HSE06 ΔSCF on r2SCAN geometries run on quartz (silica) in P3221, Mg_Si–Mg_Si, charge -2, atom: Mg with 5 O at 1.85 to 2.26 Å, part of the defect (remark: such values missed their lab check, which had only other elements; the frozen core may make Mg's shifts 10 to 20% too large) finished: Mg 2p BE shift referenced to the magnesium-on-silicon defect with charge -2 = 1.79 eV